The (001) surface of LiBaP (space group P4/nmm) was studied in the study of adsorption in HSE06 (starting from r2SCAN's structures), where its adsorption energy E_ads of CO calculated with the HSE06 hybrid functional equals -0.37 eV.

Within the study of adsorption in HSE06 (starting from r2SCAN's structures), the (100) surface of Ca3AlAs3 (space group Pnma) is found to have an adsorption energy E_ads of CO calculated with the HSE06 hybrid functional of -0.32 eV.

Within the study of adsorption in HSE06 (starting from r2SCAN's structures), a (0001)-oriented corundum-type lutetium sesquisulfide surface is found to have an adsorption energy E_ads of CO calculated with the HSE06 hybrid functional of -0.05 eV.

Within the study of adsorption in HSE06 (starting from r2SCAN's structures), the (100) surface of CuZn2AlS4 (space group I-4) (slab: large) is found to have an adsorption energy E_ads of CO calculated with the HSE06 hybrid functional of -0.95 eV.

The (100) surface of AgCuZnSiS4 (space group Pna21) was studied in the study of adsorption in HSE06 (starting from r2SCAN's structures), where its adsorption energy E_ads of CO calculated with the HSE06 hybrid functional equals -0.44 eV.

Within the study of adsorption in HSE06 (starting from r2SCAN's structures), a (100)-oriented kesterite CZGeS surface (slab: large) is found to have an adsorption energy E_ads of CO calculated with the HSE06 hybrid functional of -0.80 eV.

The (100) surface of BeGa2SiAs4 (space group I-4) (slab: large) was studied in the study of adsorption in HSE06 (starting from r2SCAN's structures), where its adsorption energy E_ads of CO calculated with the HSE06 hybrid functional equals -0.89 eV.

The (0001) surface of V5Al2C3 (space group R-3m) was studied in the study of adsorption in HSE06 (starting from r2SCAN's structures), where its adsorption energy E_ads of CO calculated with the HSE06 hybrid functional equals -2.26 eV.

Within the study of adsorption in HSE06 (starting from r2SCAN's structures), the (110) surface of CuInTe2 (space group I-42d) is found to have an adsorption energy E_ads of CO calculated with the HSE06 hybrid functional of -0.45 eV.

a (100)-oriented perovskite barium hafnium sulfide surface (slab: large) was studied in the study of adsorption in HSE06 (starting from r2SCAN+rVV10's structures), where its adsorption energy E_ads of CO calculated with the HSE06 hybrid functional equals -0.55 eV.

a (001)-oriented Sr4HfTi2O10 surface (space group P2_1) was studied in the study of adsorption in HSE06 (starting from r2SCAN's structures), where its adsorption energy E_ads of CO calculated with the HSE06 hybrid functional equals -0.83 eV.

a (010)-oriented ZnBeTe2 surface (space group Pna2_1) was studied in the study of adsorption in HSE06 (starting from r2SCAN's structures), where its adsorption energy E_ads of CO calculated with the HSE06 hybrid functional equals -0.60 eV.

a (110)-oriented Pd2SiSe4 surface (space group I422) (slab: large) was studied in the study of adsorption in HSE06 (starting from r2SCAN's structures), where its adsorption energy E_ads of CO calculated with the HSE06 hybrid functional equals -1.18 eV.

a (110)-oriented KLaCu2Sb2S6 surface (space group Pmn2_1) (slab: large) was studied in the study of adsorption in HSE06 (starting from r2SCAN's structures), where its adsorption energy E_ads of CO calculated with the HSE06 hybrid functional equals -0.64 eV.

Within the study of adsorption in HSE06 (starting from r2SCAN's structures), a (10-116)-oriented ordered Rb0.25K0.5Na0.25InO2 surface (space group R-3m) is found to have an adsorption energy E_ads of CO calculated with the HSE06 hybrid functional of -0.79 eV.

Within the study of adsorption in HSE06 (starting from r2SCAN's structures), a (001)-oriented Y4Pt9Al24 surface (space group P-1) is found to have an adsorption energy E_ads of CO calculated with the HSE06 hybrid functional of -0.63 eV.